At the r2SCAN+U level, the (100) BaV(PO4)2 surface in C2/m (terminated by O over O, from the bulk band edges) shows an ionization energy of 7.60 eV.